Computed values

Calculations on Tl2CeCu2Se4 (C2/m) with r2SCAN yield a magnetic moment of 0.00 μB per atom.
Calculations on Ba2AuScO4 (P4/mmm) with HSE06 yield a theoretical band gap of 3.04 eV.
With r2SCAN, for the best-conducting or the mean polarisation, we obtain for Hf3C2O (C2/m, no. 12) (wavelength: 633, thickness: 10) (remark: above a zero of ε1 at 2.42 eV that is too damped to count) an energy of the lowest plasmon for the best-conducting or the mean polarisation of 20.21 eV.
Calculations on the (1 6 0) Y2Pt8B surface (Amm2, no. 38) with r2SCAN yield a work function of 4.44 eV.
Calculations on Mn5O8 (C2/m) with r2SCAN (remark: without scattering by spins) yield a lattice thermal conductivity along a at 300 K by the Boltzmann equation in r2SCAN of 9.55 W/(m K), a lattice thermal conductivity along b at 300 K by the Boltzmann equation in r2SCAN of 14.14 W/(m K), a lattice thermal conductivity along c at 300 K by the Boltzmann equation in r2SCAN of 14.65 W/(m K), a mean lattice thermal conductivity with one isotope of each element at 300 K by the Boltzmann equation in r2SCAN of 12.42 W/(m K) and a lattice thermal conductivity in its best direction at 300 K by the Boltzmann equation in r2SCAN of 14.73 W/(m K).
Calculations on SrNi2Si (P63/mmc) with r2SCAN+rVV10, for the best-conducting or the mean polarisation yield an energy of the lowest plasmon for the best-conducting or the mean polarisation of 4.14 eV.
With r2SCAN, we obtain for TiGa2 (I41/amd, no. 141) a volume of 15.4 Å³ per atom.
With HSE06, we obtain for Mn7F16 (R-3) a theoretical band gap of 1.46 eV.
With r2SCAN, we obtain for Sr2LaSi4 (Immm, no. 71) a phonon-limited resistivity at 300 K along the best direction in r2SCAN, with any correction for spin-orbit coupling of 41.94 μΩ cm.
Calculations on BiIn2O5 (C2/c) with Meep, on r2SCAN yield a wire-grid extinction ratio at 248 nm of 13.2 dB and a wire-grid transmittance at 248 nm of 62 %.
With r2SCAN, we obtain for the (001) surface of Nb2Se (C2/m) a surface energy of 0.68 J/m².
With r2SCAN, we obtain for the (1 1 2) Hf2Ni surface (I4/mcm, no. 140) (NM calculation) a surface energy of 2.13 J/m².